Computed values

crystal & space group & system & method & remark & result & lab value \\
\hline
monoclinic ordered Mg0.25Cd0.25Zn0.5O & Pm & - & MACE-MPA-0 (machine-learned potential) & - & average volume per atom 13.4 Å³/atom & - \\
monoclinic Pd2Ni3 & C2/m & (001) facet, 5.5 Å thick & MEAM (force field) & - & surface formation energy 1.72 J m-2 & - \\
CrB-type calcium monosilicide & - & - & PBE+D3 & doubtful: the average over energy may be far from the value at the Fermi level itself, and can even change the other way & electronic density of states near the Fermi level (within about 0.4 eV) 0.405 states/eV per atom & - \\
monoclinic ordered Sc0.8In0.2N & C2/m & (100) facet, 13.8 Å thick & DFT-PBEsol & - & surface formation energy 3.32 J m-2 & - \\
triclinic Na2Li2B2O5 & P1 & - & PBE+D3(BJ) & doubtful: it includes the strain energy of another functional's geometry & ΔH_mix relative to Na4B2O5 (C2/c) and Li4B2O5 (C2/c) 13.51 meV/atom & - \\
MgCuZnO3 & P3m1 & (11-20) surface, 6.4 Å film & PET-OMat-S (machine-learned potential) & - & surface formation energy 0.89 J m-2 & - \\
TaSn2S5Se & - & neutral Se monovacancy in a sheet, 36 atoms per supercell & DFT-r2SCAN & - & electronic density of states near the Fermi level (within about 0.4 eV) 0.160 states/eV per atom & - \\
yttrium orthoaluminate & - & slab cut parallel to the (11-20) plane, ca. 8 Å thick, in the ordered crystal's own setting & HSE06@PBE & - & ionization energy 7.74 eV & - \\
monoclinic ordered TiSi0.5Ge0.5 & C2/m & (010) facet, 3.6 Å thick & PET-MAD-S 1.6 (machine-learned potential) & - & surface formation energy 1.63 J m-2 & - \\
zinc-blende gallium(III) phosphide & - & neutral Ga monovacancy, supercell of 32 atoms, under phosphorus-rich conditions & PET-OMat-S (machine-learned potential) & - & ΔEf 3.45 eV & - \\
orthorhombic ordered Ge0.25Si0.75O2 & Cmmm & neutral O monovacancy (site 3 of 3), 48-atom supercell, referenced to the pure elements & DFT-PBE & - & ΔEf 6.02 eV & - \\
TiNbCo6 & P4/mmm & - & DFT-PBEsol & - & average volume per atom 11.2 Å³/atom & - \\
tetragonal LaFeSi & P4/nmm & (100) facet, 10.1 Å thick & DFT-PBEsol & doubtful & surface formation energy 1.56 J m-2 & - \\
monoclinic Ti2CSi & P21/m & (100) facet, 14.0 Å thick & DFT-PBE & - & electronic density of states near the Fermi level (within about 0.2 eV) 0.645 states/eV per atom & - \\
trigonal GeSi2 & P3m1 & As on the Ge site (next to 3 Ge and 1 Si), 1 in every 12 substituted & DFT (LDA) & - & a 3.862 Å; cell parameter along the c axis 19.09 Å; mean dopant–neighbour distance over the 4 closest atoms 2.434 Å; ΔV/V (per-atom volumes) 0.214 % & - \\
Sn3S4Se2 & Cm & sheet, 1 layer & PET-OMat-S+D3(BJ) (machine-learned potential) & - & cleavage energy 0.33 J m-2 & - \\
beta-tin(IV) nitride & - & - & DFT-r2SCAN & - & formation energy per atom 0.21 eV per atom & - \\
GaVSe4 & I-4 & - & DFT-r2SCAN & - & formation energy per atom -0.58 eV per atom & - \\
monoclinic ordered Mg0.5Zn0.5WO4 & P2 & Cl on the O site (site 4 of 4), 1 in every 16 substituted & DFT-PBE & - & net spin magnetisation per cell 1 μ_B & - \\
monoclinic Bi3V3N8 & Pm & Si on the Bi site (site 1 of 3), 1 in every 6 substituted & PET-OMat-S (machine-learned potential) & - & ΔE_sub -2.09 eV & - \\
rhombohedral ordered Sn0.5Ge0.5S0.5Se0.5 & R3m & - & GLLB-SC & - & computed min. direct gap 0.636 eV & - \\
hexagonal dihafnium sulfide & P63/mmc & (10-10) facet, 5.9 Å thick & vdW-DF-cx & doubtful: it includes the strain energy of another functional's geometry & surface formation energy 2.47 J m-2 & - \\
Au3AsS3 & R3c & - & PBE+D3 & - & computed E_gap 1.19 eV & - \\
monoclinic ordered Sb2Se1.5Te1.5 & Pm & - & HSE06@PBE & - & computed E_gap 0.98 eV & Sb2Se1.5Te1.5 (alloy): optical gap = 0.09 eV (optical properties) \\
monoclinic Bi3SbSe2Te4 & Cm & (010) facet, 4.3 Å thick & DFT-PBE & doubtful: it includes the strain energy of another functional's geometry & surface formation energy 0.29 J m-2 & - \\
orthorhombic MoCoSi & Pnma & (100) facet, 12.1 Å thick & DFT-PBE & - & mean nearest-neighbor separation 2.352 Å; geometric slab thickness excluding atomic radii 11.76 Å; minimum atomic pair distance r_min 2.220 Å & - \\
SiCO4 & C2221 & - & MACE-MPA-0 (machine-learned potential) & without LO-TO splitting & highest-frequency Γ mode without LO–TO splitting 1184 cm^-1 & - \\
tetragonal Ni2Au3Al3 & P4mm & (110) facet, 9.2 Å thick & DFT-PBE & doubtful & electronic density of states near the Fermi level (within about 0.2 eV) 0.440 states/eV per atom & - \\
SnHf2SiO8 & Pm & - & DFT-PBEsol & - & hole effective mass mh* harmonically averaged over directions 1.849 m_0; ω_max(Γ) of the simulation cell 863.3 cm^-1 & - \\
NaC & I41/acd & - & PBE0@PBE & - & computed min. direct gap 5.487 eV & - \\
orthorhombic ordered MgCdSn0.5Si0.5O4 & Imm2 & - & HSEsol & - & computed E_gap 2.93 eV & - \\
anti-CdI2-type dititanium oxide & P-3m1 & (10-10) facet, 7.7 Å thick & DFT-PBE & - & E_vac − EF 3.60 eV & - \\